Computed values

formula	method	remark	result
N occupying the oxygen site in underdense a-InGaZnO4 (ρ = 4.75 g cm⁻³)	r²SCAN	a learned potential made the glass; not checked against measurements, and a related check on crystals missed; a single hole may be bound too weakly	standard deviation over sites of the effective correlation energy U 0.56 eV
gas-phase ion-pair formation e⁻ + BMeF → BMe⁺ + F⁻ + e⁻	PBE0-D3(BJ)//ωB97X-D3(BJ)	not checked against measurements	Eth (thermochemical, 0 K) 11.46 eV